Formula, Space group, System, Functional, Remark, Result
Mg2GaAl3O8, "R3m, No. 160", +1.2% biaxial strain in the (10-10) plane, GW (G₀W₀@r2SCAN), -, calculated band gap 6.33 eV
AsTe, "Fm-3m, No. 225", +3.6% shear strain between [001] and [110], r2SCAN, -, density of states within about 0.2 eV of the Fermi energy 0.481 states/eV per atom; average Fermi velocity 15.86 10⁵ m/s
La2YAu3O6, "C2/m, No. 12", -, SevenNet-l3i5 (machine-learned potential), -, atomic volume 18.9 Å3/atom
CaSbAsO6, "P-31m, No. 162", -, MACE-MPA-0 (machine-learned potential), without LO-TO splitting, top zone-centre optical mode 692 cm^-1